Simulation summary

r²SCAN+rVV10 predicts that one NH3 molecule in amorphous Si4O5N2 (at one cell's bottleneck, in a ring of 8 Si, 3 N and 5 O atoms, centred 2.03 Å from the nearest atom of the undisturbed glass, closest contact H to O 1.94 Å, at the transition state) (remark: a learned potential made the glass; a lower path may be missing) has a molecular Bader charge of 0.05 e, a length of the molecule's longest bond of 1.008 Å, a maximum atomic displacement of the glass of 0.44 Å and a glass strain energy of 0.98 eV. r²SCAN+rVV10 predicts that one CO2 molecule in TiSi<sub>2</sub>O<sub>6</sub> in non-crystalline form (at one cell's lowest site, centred 3.05 Å from the nearest atom of the undisturbed glass, closest contact O to O 3.04 Å, at rest) (remark: a learned potential made the glass; for the intact gas, which may also react with the glass) has a molecular Bader charge of -0.02 e, a length of the molecule's longest bond of 1.169 Å, a maximum atomic displacement of the glass of 0.05 Å and a glass strain energy of 0.01 eV.